Computed values

## Ag5CuInSn (Pm), superlattice with a 2 + 2 repeat
DFT (PBE) results
average distance from Sn to its 12 nearest neighbors: 2.979 Å
average distance from In to its 12 nearest neighbors: 2.969 Å